crystal, space group, case, theory, remark, principal ¹⁷⁷Hf hyperfine value (smallest in size) [MHz], principal ¹⁷⁷Hf hyperfine value (middle in size) [MHz], principal ¹⁷⁷Hf hyperfine value (largest in size) [MHz]
HfZrO4 (HZO), Pc, "hydrogen–aluminum defect pair (H_i–Al_Hf), polar orthorhombic phase, Hf and Zr in alternate (001) planes, charge -1, spin 1/2, about C1 symmetry, nucleus: Hf with 7 O at 2.06 to 2.34 Å, 3.28 Å from the atom with the most spin", HSE06, hardly checked against measurements for such a metal; this charge is never the stable one; the isotropic part lacks core polarization, -9.39, -14.0, -16.0
polar orthorhombic hafnium dioxide, Pca21, "scandium–nitrogen defect pair (Sc_Hf–N_O), charge +1, spin 1/2, on the O site with 3 Hf at a mean 2.10 Å, about C1 symmetry, nucleus: Hf with 6 O at 2.04 to 2.21 Å and 1 N at 2.19 Å, 2.19 Å from the atom with the most spin", HSE06, the electron may be partly the host's own; the isotropic part lacks core polarization, -15.7, -15.8, -16.8